According to r²SCAN, Co interstitial in a-Hf₂Si₂O₅N₂ (for q = -1, averaged over cells with only the lowest-energy site of each counted) (remark: this method missed its lab check; a learned potential made the glass) has a first-neighbour distance of the Co atom of 2.02 angstrom. According to GGA-PBEsol, Co solute substituting for Ta at the 71° mixed dislocation with Burgers vector 1/2⟨111⟩ in Ta in Im3̄m (Burgers vector b = 1/2⟨111⟩, ξ = ⟨111⟩, glide on (110), linear defect density of 1 per 8.5 Å) has a d_NN(Co) at the dislocation core of 2.43 angstrom, a Loewdin partial charge of the cobalt atom at the dislocation core of 0.41 e, a distance r from the core center, most stable site of 1.5 angstrom and an excess Voronoi volume of the lowest-energy site, evaluated in the undecorated dislocation core of -4.4 %.